Calculated properties

According to r2SCAN, Np2Rb5F12 (space group C2/m, monoclinic) has a theoretical band gap with SOC of 0.05 eV.
At the r2SCAN level, Pd7Cu2Au3 (space group Fmmm) shows an E_f of -0.09 eV per atom.